We ran MACE-MPA-0 (machine-learned potential) on CaLaRhPt (space group Amm2) and found that its compression modulus is 71 GPa.
When tetragonal AgHfTi (space group #129) is calculated with mBEEF, the mean atomic volume is 18.4 Å^3/atom.